First-principles data

PbTiSiO5 (C2/c) was studied in DFT (r2SCAN), where its b-axis hole mass m$_{h}$,b equals 0.65 m_0, its hole effective mass m$_{h}$* at 10° to the [101] axis equals 1.2 m_0 and its hole effective mass m$_{h}$* at 6° to the [10−1] axis equals 1.8 m_0.
Within DFT (r2SCAN), monoclinic ZrTi$_{5}$N$_{6}$ (zirconium titanium nitride) (#12) is found to have an elastic stiffness C44 of 204 GPa, an elastic stiffness C55 of 201 GPa, an elastic stiffness C66 of 172 GPa, an elastic stiffness C15 of -33.3 GPa, an elastic stiffness C25 of 22.5 GPa and an elastic stiffness C35 of -0.2 GPa.
monoclinic NiIr$_{2}$Ge$_{4}$ (nickel iridium germanide) (#12) was studied in DFT (r2SCAN), where its Ge 4p electron count per atom (filled states) equals 2.6 and its DOS-weighted average of E − E$_{F}$ over occupied Ge 4p states equals -3.76 eV.
Rb2TaNiS4 (Fddd) was studied in r2SCAN+rVV10 shifted to the HSE06 gap, where its n(0) equals 2.06, its high-frequency dielectric constant equals 4.24, its n(589 nm) equals 2.15, its optical birefringence (λ → ∞) equals 0.251, its double refraction for 589 nm light equals 0.310 and its energy at which direct absorption first reaches 1 per micrometre equals 2.56 eV.
Within r2SCAN+rVV10, La4SnBi2Se (P2/m) is found to have a mean imaginary dielectric constant ε₂ due to interband transitions at wavelengths of 800 to 2500 nm of 15.
tetragonal RbMnTe$_{2}$ (rubidium manganese telluride) (#119) was studied in r2SCAN+rVV10, where its plasma energy equals 2.26 eV, its rms band velocity at the Fermi level equals 4.18 ×10⁵ m/s, its ρλ equals 42.4 ×10⁻¹⁶ Ω m², its lowest plasma frequency ω$_{p}$ equals 1.59 eV, its largest intraband plasma frequency equals 2.53 eV and its figure of merit ρλ along the optimal transport axis equals 34.0 ×10⁻¹⁶ Ω m².
Within r2SCAN + SOC, monoclinic GaSbO$_{4}$ (#14) is found to have a r2SCAN band gap with spin-orbit coupling of 1.98 eV.
Experimentally, ZnSeO3 (α) has a formation enthalpy of -636.8 kJ/mol, or -1.32 eV/atom (single crystal, 298.15 K, solution calorimetry). ZnSeO3 (P21/c) was studied in DFT (r2SCAN), where its ΔE$_{f}$ equals -1.18 eV atom⁻¹.
Pb3As2Te2S4 (R-3m) was studied in r2SCAN+rVV10, where its mean Bader effective charge Q$_{B}$ of Pb equals 1.04 e, its mean Bader effective charge Q$_{B}$ of As equals 0.44 e, its mean Bader effective charge Q$_{B}$ of Te equals -0.11 e and its mean Bader effective charge Q$_{B}$ of S equals -0.95 e.
Sr2PdZn3Ge4 (P-4m2) was studied in DFT (r2SCAN), where its Re ε$_{r}$ at 633 nm wavelength equals -0.88 and its Im(ε) at 633 nm equals 8.3.
triclinic Bi$_{2}$MnInO$_{6}$ (bismuth manganese indium oxide) (#1) was studied in r2SCAN+U, where its elastic stiffness C24 equals -19.8 GPa, its elastic stiffness C25 equals -6.0 GPa, its elastic stiffness C26 equals 14.2 GPa, its elastic stiffness C34 equals -19.7 GPa, its elastic stiffness C35 equals -1.3 GPa and its elastic stiffness C36 equals 3.7 GPa.
Within DFT (r2SCAN), LaRh4Ge6 (I-42m) is found to have a ΔE$_{f}$ of -0.62 eV atom⁻¹.